Formula  System  Functional  Remark  Result
amorphous ternary oxide containing gallium and zinc in a mole ratio of 1 to 2  O atom (bonded to 4 Zn; to 5 Zn without the defect; 2.86 Å from the defect) at an O vacancy holding one H (charge +1; as H on metal; the missing O was bonded to 1 Ga and 3 Zn; nearest metals Ga at 1.9 Å, Zn at 2.0 Å, Zn at 2.5 Å, Zn at 2.6 Å and Zn at 3.5 Å)  DFT (r2SCAN)  not checked against measurements; a learned potential made the glass; without the cell's charged background, about 0.2 eV higher per unit of positive charge; with the core hole its sign may differ  initial-state O 1s binding-energy shift (relative to its element's mean in the defect-free film) 0.21 eV; initial-state O 1s binding-energy shift (relative to the same atom without the defect) -0.05 eV
Ga2O3 (amorphous)  O atom (bonded to 3 Ga; 3.76 Å from the defect) at an O vacancy (charge 0; the missing O was bonded to 4 Ga; nearest metals Ga at 2.0 Å, Ga at 2.1 Å, Ga at 2.3 Å, Ga at 2.3 Å and Ga at 3.1 Å)  DFT (r2SCAN)  not checked against measurements; a learned potential made the glass; with the core hole its sign may differ  initial-state O 1s binding-energy shift (relative to its element's mean in the defect-free film) -0.03 eV; initial-state O 1s binding-energy shift (relative to the same atom without the defect) 0.45 eV
non-crystalline In–Ga–Zn oxide with [In]:[Ga]:[Zn] = 2:3:1  O atom (bonded to 2 In and 2 Ga; 3.97 Å from the defect) at interstitial H (charge -1; as H on metal; nearest metals Zn at 1.7 Å, Zn at 2.0 Å, In at 2.4 Å, In at 2.8 Å and Ga at 3.6 Å)  DFT (r2SCAN)  not checked against measurements; a learned potential made the glass; usually not the lowest form at this charge; includes a lasting rearrangement of the glass; without the cell's charged background, about 0.2 eV higher per unit of positive charge; with the core hole its sign may differ  initial-state O 1s binding-energy shift (relative to its element's mean in the defect-free film) 0.17 eV; initial-state O 1s binding-energy shift (relative to the same atom without the defect) 0.00 eV
amorphous ternary oxide containing gallium and zinc in a mole ratio of 1 to 5  O atom (neighbours Zn at 1.93 Å (which has 4 O), Zn at 1.94 Å (4 O), Zn at 1.95 Å (4 O), Zn at 1.97 Å (4 O)), sample 7, generated by quenching, no defect introduced  DFT (r2SCAN)  not checked against measurements; a learned potential made the glass  initial-state O 1s binding-energy shift (relative to its element's mean in the defect-free film) -0.09 eV
amorphous ternary oxide containing gallium and zinc in a mole ratio of 1 to 1  O atom (bonded to 1 Ga and 2 Zn; 3.68 Å from the defect) at interstitial H (charge +1; as a hydroxyl; nearest metals Zn at 2.4 Å, Ga at 2.4 Å, Zn at 2.4 Å, Ga at 2.6 Å and Zn at 3.0 Å)  DFT (r2SCAN)  not checked against measurements; a learned potential made the glass; without the cell's charged background, about 0.2 eV higher per unit of positive charge; with the core hole its sign may differ  initial-state O 1s binding-energy shift (relative to its element's mean in the defect-free film) 0.17 eV; initial-state O 1s binding-energy shift (relative to the same atom without the defect) 0.19 eV
non-crystalline In–Ga–Zn oxide with [In]:[Ga]:[Zn] = 1:4:1  O atom (bonded to 1 In and 2 Ga; 2.99 Å from the defect) at interstitial H (charge -1; as a hydroxyl; nearest metals Ga at 2.5 Å, Zn at 2.7 Å, In at 2.7 Å, Ga at 3.0 Å and In at 3.0 Å)  DFT (r2SCAN)  not checked against measurements; a learned potential made the glass; it may ionize in a larger cell; metals trap two of the electrons, and in HSE06 such forms are almost never as stable as charge +1; includes a lasting rearrangement of the glass; without the cell's charged background, about 0.2 eV higher per unit of positive charge; with the core hole its sign may differ  initial-state O 1s binding-energy shift (relative to its element's mean in the defect-free film) -0.09 eV; initial-state O 1s binding-energy shift (relative to the same atom without the defect) -0.29 eV
amorphous In-Zn oxide (In:Zn = 1:3)  O atom (bonded to 2 In and 2 Zn; to 1 In and 2 Zn without the defect; 3.35 Å from the defect) at interstitial H (charge +1; as a hydroxyl; nearest metals Zn at 2.4 Å, Zn at 2.5 Å, In at 2.6 Å, In at 2.9 Å and Zn at 2.9 Å)  DFT (r2SCAN)  not checked against measurements; a learned potential made the glass; includes a lasting rearrangement of the glass; without the cell's charged background, about 0.2 eV higher per unit of positive charge; with the core hole its sign may differ  initial-state O 1s binding-energy shift (relative to its element's mean in the defect-free film) 0.21 eV; initial-state O 1s binding-energy shift (relative to the same atom without the defect) 0.36 eV
non-crystalline In–Ga–Zn oxide with [In]:[Ga]:[Zn] = 2:1:3  O atom (neighbours In at 2.03 Å (which has 6 O), In at 2.08 Å (5 O), In at 2.08 Å (6 O)), sample 4, generated by quenching, no defect introduced  DFT (r2SCAN)  not checked against measurements; a learned potential made the glass  initial-state O 1s binding-energy shift (relative to its element's mean in the defect-free film) -0.52 eV
non-crystalline In–Ga–Zn oxide with [In]:[Ga]:[Zn] = 3:2:1  O vacancy holding one H (charge +1)  DFT (r2SCAN)  not checked against measurements; a learned potential made the glass; without the cell's charged background, about 0.2 eV higher per unit of positive charge; with the core hole its sign may differ; some sites include a lasting rearrangement of the glass  initial-state O 1s binding-energy shift (averaged over the O within 4 Å of the defect, relative to the same atoms without it, mean over 25 sites) 0.11 eV; initial-state O 1s binding-energy shift (averaged over the O within 4 Å of the defect, relative to the same atoms without it, lowest of 25 sites) -0.08 eV; initial-state O 1s binding-energy shift (averaged over the O within 4 Å of the defect, relative to the same atoms without it, highest of 25 sites) 0.35 eV
amorphous ternary oxide containing indium and zinc in a mole ratio of 1 to 1  O atom (neighbours Zn at 1.93 Å (which has 4 O), Zn at 1.97 Å (3 O), In at 2.21 Å (5 O), In at 2.49 Å (5 O); 2.77 Å from the defect) at an O vacancy with one H 2.2 Å away (charge -1; as H on metal; the missing O was bonded to 2 In and 1 Zn; the metals nearest to the vacant site are In at 1.6 Å, In at 1.8 Å, Zn at 2.3 Å, In at 3.2 Å and In at 3.3 Å)  DFT (r2SCAN)  not checked against measurements; a learned potential made the glass; the structure isn't a minimum in HSE06; it may ionize in a larger cell; metals trap two of the electrons, and in HSE06 such forms are almost never as stable as charge +1; without the cell's charged background, about 0.2 eV higher per unit of positive charge; with the core hole its sign may differ  initial-state O 1s binding-energy shift (relative to its element's mean in the defect-free film) 0.21 eV; initial-state O 1s binding-energy shift (relative to the same atom without the defect) 0.36 eV
amorphous ternary oxide containing indium and zinc in a mole ratio of 2 to 1  O atom (bonded to 3 In and 1 Zn; 3.41 Å from the defect) at interstitial H (charge -1; as a hydroxyl; nearest metals In at 2.4 Å, In at 2.6 Å, Zn at 2.7 Å, Zn at 2.7 Å and In at 2.8 Å)  DFT (r2SCAN)  not checked against measurements; a learned potential made the glass; it may ionize in a larger cell; metals trap two of the electrons, and in HSE06 such forms are almost never as stable as charge +1; without the cell's charged background, about 0.2 eV higher per unit of positive charge; with the core hole its sign may differ  initial-state O 1s binding-energy shift (relative to its element's mean in the defect-free film) -0.26 eV; initial-state O 1s binding-energy shift (relative to the same atom without the defect) 0.19 eV
amorphous ternary oxide containing indium and zinc in a mole ratio of 1 to 2  O atom (of a hydroxyl; neighbours Zn at 2.07 Å (which has 5 O), Zn at 2.13 Å (4 O), In at 2.36 Å (6 O); H at 0.968 Å; 0.97 Å from the defect) at interstitial H (charge +1; as a hydroxyl; nearest metals Zn at 2.5 Å, Zn at 2.5 Å, Zn at 2.7 Å, Zn at 2.7 Å and In at 2.8 Å)  DFT (r2SCAN)  not checked against measurements; a learned potential made the glass; without the cell's charged background, about 0.2 eV higher per unit of positive charge; with the core hole its sign may differ  initial-state O 1s binding-energy shift (relative to its element's mean in the defect-free film) 0.72 eV; initial-state O 1s binding-energy shift (relative to the same atom without the defect) 0.84 eV